First-principles data

Q: What does Boltzmann equation in the hybrid HSE06, with N's mass set to 111 give for AcN (actinium nitride) (P6_3mc) (temperature: 300, mass of: N, mass: 111.0)?
A: The average lattice thermal conductivity at room temperature from the Boltzmann transport equation (HSE06, mass of one element changed) is 10.44 W/m-K, the lattice thermal conductivity along the most conductive direction at room temperature from the Boltzmann transport equation (HSE06, atomic mass of one element changed) is 11.79 W/m-K, the lowest directional κ_L at room temperature from the HSE06 phonon Boltzmann transport equation with one element's mass modified is 9.77 W/m-K, the lattice thermal conductivity anisotropy ratio κ_max/κ_min at room temperature (BTE, HSE06, one element's mass changed) is 1.21, the average κ_L without isotope scattering at room temperature (HSE06 BTE, one element's mass modified) is 10.45 W/m-K and the average fractional linewidth Γ/ω at room temperature from the HSE06 phonon BTE with a fictitious mass for one atomic species is 1.06 %.

Task: estimate the perturbation theory (r²SCAN) result for Cu2HgSiSe2S2 (C2).
Answer: electronic relative permittivity ε_el provided to AMSET 9.6

Task: estimate the G0W0 from r²SCAN result for MgBeSn2As4 (I-4).
Answer: calculated target G0W0 bandgap for the scissors-shifted spectrum 1.41 eV and calculated E_g^QP (G₀W₀) 1.41 eV

Task: estimate the r²SCAN result for calcium aluminum arsenide (Ca3AlAs3) (Pnma).
Answer: incompressibility 50 GPa

Q: What does r²SCAN give for the (11-1) surface of K3BAs2 (C2/c)?
A: The ionisation energy is 3.20 eV.

Task: estimate the r²SCAN+rVV10 result for cesium beryllium phosphide (CsBe4P3) (P4/mmm).
Answer: atomic volume 16.9 A^3/atom

Task: estimate the r²SCAN, harmonic result for Zr4BN (Imma).
Answer: lowest Γ-point optical phonon frequency (r2SCAN, negative if imaginary) 138 cm-1, highest q = 0 phonon frequency from the analytic part of the r2SCAN dynamical matrix 647 cm-1, min. cell-doubling phonon freq. (r2SCAN, imaginary as negative) 68 cm-1, frequency of the most unstable phonon mode from r2SCAN (negative, or 0 if all modes are stable) 0 cm-1, highest frequency in the r²SCAN phonon dispersion 649 cm-1 and mode-averaged phonon frequency ω_avg from the r2SCAN meta-GGA 290 cm-1

Task: estimate the Meep, on r²SCAN result for MnAl2Si (P63/mmc).
Answer: extinction ratio of the wire grid at 365 nm 48.7 dB and TM transmittance of the wire-grid polarizer at 365 nm 54 %

Task: estimate the derived from AMSET without the carriers' screening of phonons (r²SCAN's bands fitted to HSE06's, with spin-orbit coupling), and from the phonons' Boltzmann equation (r²SCAN+rVV10) result for cadmium zinc selenide (CdZn2Se3) (Cc).
Answer: n-type zT_max at 900 K with κ_lat extrapolated from 300 K 0.227

Task: estimate the derived from AMSET without the carriers' screening of phonons (r²SCAN's bands fitted to HSE06's, with spin-orbit coupling), and from the phonons' Boltzmann equation (r²SCAN+rVV10) result for In4Te3 (tetraindium tritelluride) (Pnnm).
Answer: p-type zT_max at 600 K with κ_lat extrapolated from 300 K 0.62

Task: estimate the perturbation theory (r²SCAN) result for MoTeSe (P-3m1).
Answer: electronic relative permittivity ε_el provided to AMSET 14.2

Q: What does r²SCAN+DMFT at 600 K with a fixed double counting, paramagnetic, with an assumed rate for phonons give for gadolinium cobalt silicide (GdCo3Si2) (Imma) (remark: with mostly assumed scattering)?
A: The electrical resistivity at 600 K from dynamical mean-field theory is 96 μΩ cm and the thermopower at 600 K from DMFT is -1.6 μV/K.

Q: What does r²SCAN give for TiV2N (P4/nmm)?
A: The crystallographic density D_x is 5.79 g/cm3, the formation energy with respect to competing phases is 5 meV/atom, the cohesive energy per atom is 5.71 eV per atom and the electronic density of states at the Fermi level N(E_F) is 0.62 per eV per atom.

Q: What does r²SCAN give for ordered Ga0.75Al0.25N (Cm)?
A: The incompressibility is 201 GPa.

Q: What does r²SCAN, from the elastic constants give for Pb2O(SO4) (monobasic lead sulfate) (C2/m)?
A: The compressional wave speed in the polycrystal is 3.05 km s⁻¹, the transverse elastic wave velocity v_t of the polycrystalline material is 1.47 km s⁻¹ and the elastic Debye temperature is 189 K.

Q: What does HSE give for Cu2CdSiTeSe3 (Cm)?
A: The calculated minimum direct energy gap is 1.42 eV.